Simulation summary

When the (010) surface of CrAs2 (space group Cmc21) (5.7 Å film) is calculated with r2SCAN+SOC (remark: doubtful: the cells may be in different spin or electronic states, so their differences needn't come from the stated change), the surface energy σ is 0.18 J/m^2.
When monoclinic Br6 Ca2 Mn1 (space group C2/m) is calculated with r2SCAN+rVV10, the largest atomic spin magnetic moment is 4.623 μB.
When La2MnIr3 (space group R-3m) is calculated with r2SCAN, the electronic density of states near the Fermi level (within about 0.4 eV) is 0.643 states/eV per atom, the DOS spin polarization near EF is -6.76 % and the largest atomic spin magnetic moment is 3.706 μB.
We ran PBEsol on monoclinic Hg1 S1 Se1 Zn1 (space group Cc) and found that its G_VRH is 22.23 GPa, its VRH-averaged elastic modulus E is 59.67 GPa, its highest Γ-point phonon frequency of the simulation cell is 307.5 1/cm, its mixing enthalpy with respect to I-42d Hg2SSe and I-42d Zn2SSe is 7.092 meV/atom, its Poisson's ratio (Voigt–Reuss–Hill average) is 0.342 and its longitudinal wave velocity of the polycrystalline aggregate is 3.747 km s⁻¹.